{"compound": "Mg₂Cd₄SeTe₅", "space_group": "Pmm2", "method": "PBEsol", "bulk modulus [GPa]": 41}
{"compound": "GeSe", "system": "atomically thin sheet, +1.5% biaxial strain in its plane", "method": "PBEsol", "remark": "without LO-TO splitting", "top optical phonon [cm⁻¹]": 242}
{"compound": "CsLaBi₂O₇", "space_group": "P4/mmm", "method": "r2SCAN", "remark": "doubtful", "density of states within about 0.4 eV of the Fermi level [states/eV per atom]": 0.086}
{"compound": "high quartz (SiO₂)", "system": "-1.2% biaxial strain in the (10-10) plane", "method": "GLLB-SC", "remark": "doubtful: the differences between the cells may be largely numerical noise or rounding", "hole mass (harmonic mean over directions) [m_e]": 2.738}
{"compound": "Ta3WC4", "space_group": "C2/m", "system": "C2/m order with 46% unlike pairs", "method": "LDA", "density of states within about 0.4 eV of the Fermi level [states/eV per atom]": 0.293, "energy relative to the C2/m order with 42% unlike pairs [meV/atom]": -0.508}
{"compound": "NiSi3P4", "space_group": "I-42m", "system": "+3% uniaxial strain along [110]", "method": "LDA", "mean transverse strain [%]": -0.778}
{"compound": "TaCrC₂", "space_group": "R3̄m", "method": "WC", "net moment [μB per atom]": 0.39}
{"compound": "MgSi2", "space_group": "R-3m", "system": "-0.8% uniaxial strain along [0001]", "method": "CHGNet 0.3.0 (machine-learned potential)", "volume [Å³ per atom]": 19.4}
{"compound": "WVS₄", "space_group": "P6̄m2", "method": "PBE+D3(BJ)", "energy of formation [eV per atom]": -0.97}
{"compound": "YTlBr₄", "space_group": "Cmmm", "system": "+1.5% uniaxial strain along [001]", "method": "PET-OMAD-S (machine-learned potential)", "volume [Å³ per atom]": 37.7}
{"compound": "ordered Cs₀.₅K₀.₅Cl", "space_group": "R3̄m", "system": "at 6 GPa", "method": "GW (G0W0 from PBEsol)", "calculated band gap [eV]": 7.81}
{"compound": "NaSr₂OsS₆", "space_group": "Fm3̄m", "system": "at 1.5 GPa", "method": "PBE", "volume [Å³ per atom]": 22.7}